First-principles data

Within r²SCAN, Y on Ta's site in Ta3N5 [Cmcm] (on the 4c site with 6 N neighbours at a mean 2.08 Å) (remark: this charge state isn't settled) is found to have a distance from the Y atom to its nearest neighbour, N (charge +1) of 2.27 Å and a displacement of the Y atom from the lattice site (charge +1) of 0.24 Å.